DFT results

| Formula | Symmetry | System | Functional | Remark | Result |
|---|---|---|---|---|---|
| gaseous CoH(chd) | - | name: (1,3-cyclohexadiene)hydridocobalt | ωB97M-V//ωB97X-D3(BJ) | not checked against measurements; spin-contaminated | adiabatic ionization energy (the cation is rearranged) 6.70 eV; vertical electron affinity 0.24 eV |
| β-Si3N4(0001) with 6.0 OH and 6.0 NH per nm², carrying the product of Ru(dmbd)(CO)3 → Ru(dmbd)(CO)2* + CO | - | reaction Ru(dmbd)(CO)2* + H2 → RuH(CO)2(dmbd·H)*, 1.50 nm² supercell, gas pressure 10 Pa | transition-state theory on rev-vdW-DF2//r²SCAN+rVV10 | not checked against measurements; a lower path may exist; the saddle may be that of another motion; the slab has a lower form | log10 of the rate constant of the reaction from the adsorbed state in s⁻¹ (250 °C) 6.3 |
| hydroxylated anatase TiO2(001), with 4.7 terminal OH per nm² | - | reaction O-Ti(OiPr)3* + O3 → O-Ti(OiPr)2(OCMe2-OOOH)* (oxidant's insertion; following O-H* + Ti(OiPr)4 → O-Ti(OiPr)3* + iPrOH; the grafted Ti is bonded to one O and one OH of the surface), 1.28 nm² cell | r²SCAN+rVV10 | not checked against measurements; one determinant describes ozone poorly | activation barrier (from the adsorbed state) 0.18 eV; transition-state energy (relative to the separated reactants) -0.27 eV; reverse barrier 2.39 eV; overall barrier (largest rise from any state to a later one) 0.18 eV |
| Si2 adsorbed on Si-terminated tetragonal WSi2(112) | - | - | r²SCAN+rVV10//rev-vdW-DF2 | the same calculation in rev-vdW-DF2 missed its lab check; the surface itself rearranges | formation energy (against SiH4(g) and H2(g)) -0.36 eV |
| SiO₂(0001) (α-quartz) with a surface hydroxyl density of 9.7 nm⁻² in the form of geminal silanols | - | etch step (*O)SiF3 + HF(g) + H2O(g) → *OH + H2O(g) + SiF4(g) (HF breaking the last Si-O back bond, with H2O as the proton's relay; once the site has reacted with 1 HF), 1.44 nm^2 surface supercell | ωB97M-V//r²SCAN+rVV10 | not checked against measurements | co-adsorption energy of both molecules before reaction (negative if bound) -1.01 eV; reaction energy (from the separated reactants to the separated products) -0.17 eV; reaction energy (from the separated reactants to the adsorbed products, before desorption) -0.71 eV; desorption energy of both gaseous products 0.54 eV |
| gas-phase dissociative electron attachment e⁻ + dmamp → (CH3)2NCH2C(CH3)2 + O⁻ | - | parent molecule: 1-dimethylamino-2-methyl-2-propoxyl radical | B2GP-PLYP-D3(BJ)//ωB97X-D3(BJ) | not checked against measurements | thermochemical threshold energy at 0 K 2.35 eV |
| 4H-SiC | P63mc | interstitial Ta, net spin 1 μB at charge 0 and 0 μB at charge -1 | DD-r²SCAN | such values missed their lab check | vertical emission energy if radiative (electron capture at charge 0) 0.18 eV; vertical photoionization energy (electron release from charge -1) 0.98 eV; vertical emission energy if radiative (hole capture at charge -1) 2.52 eV; vertical photoionization energy (hole release from charge 0) 3.32 eV |
| reaction Sc(Me-amd)Cp2* → ScCp2* + Me-amd* on Al/Sc-terminated Al3Sc(111) | - | Me-amd: N,N'-dimethylacetamidinate | optB88-vdW//rev-vdW-DF2 | this method puts whole depositions too far uphill | reaction energy (each species adsorbed separately) -0.44 eV |